The band of the Si-O stretch of OH bonded to Si (mixed with the bend of OH bonded to Si; motion of the slab's own bonds; the higher in wavenumber of 2 such; one mode per cell) at the reacting site before the step O-H* + O-SiCl3* → (O)2SiCl2* + HCl (earlier: SiCl4 binds at O-H and loses Cl as HCl) on a-SiO2 (4.1 OH/nm²) (lateral cell size 1.5 nm²) was studied in PBEsol (remark: one small patch, and a learned potential made the glass), where its mean bond length ⟨r⟩ of the stretching bonds equals 1.604 Å.